{"formula": "amorphous InGaZnO4 of low density (5.53 g/cm³)", "case": "O atom (bonded to 3 In and 1 Zn; 3.53 Å from the defect) at an O vacancy holding two H (charge 0; as two H on metals; the missing O was bonded to 4 In; nearest metals In at 2.1 Å, In at 2.3 Å, In at 2.3 Å, In at 2.5 Å and Zn at 3.5 Å)", "xc": "HSE06 on r2SCAN geometries", "remark": "such values missed their lab check; a learned potential made the glass; the structure isn't a minimum in HSE06", "¹⁷O quadrupolar coupling constant C_Q [MHz]": 2.73}